Computed values

monoclinic MgMoS₄ (P2/c) by DFT (r2SCAN) -> mean distance between the S site and its first-shell neighbors 2.425 Å
monoclinic Sc₂Ge₂S₇ (C2/m) by DFT (r2SCAN) -> mean distance between the S site and its first-shell neighbors 2.210 Å
La4N2S3 (C2/c) by hybrid DFT (HSE06) -> mean distance between the S site and its first-shell neighbors 3.341 Å
monoclinic ZnWS₄ (C2/c) by rVV10 -> mean distance between the S site and its first-shell neighbors 2.407 Å
monoclinic Pd₂S₂IBr₃ (Pm) by r2SCAN+rVV10 -> mean distance between the S site and its first-shell neighbors 2.486 Å
monoclinic NbS₂Cl₂ (C2/m) by r2SCAN+D3(BJ) -> mean distance between the S site and its first-shell neighbors 2.008 Å
monoclinic ordered Rb₀.₅K₀.₅S₃ (C2/m) by DFT (r2SCAN) -> mean distance between the S site and its first-shell neighbors 1.958 Å
monoclinic Rb₂ThAu₂S₄ (C2/m) by DFT (r2SCAN) -> mean distance between the S site and its first-shell neighbors 2.483 Å
CaTi2S5 (C2) by DFT (r2SCAN) -> mean distance between the S site and its first-shell neighbors 2.411 Å
monoclinic BiSbS₃ (P2₁/m) by hybrid DFT (HSE06) -> mean distance between the S site and its first-shell neighbors 2.862 Å
Ga2Al3S8 (C2/m) by DFT (r2SCAN) -> mean distance between the S site and its first-shell neighbors 2.374 Å
monoclinic LiS₂ (P2₁/c) by hybrid DFT (HSE06) -> mean distance between the S site and its first-shell neighbors 1.975 Å
Ba2CaNbS6 (C2/m) by DFT (r2SCAN) -> mean distance between the S site and its first-shell neighbors 2.441 Å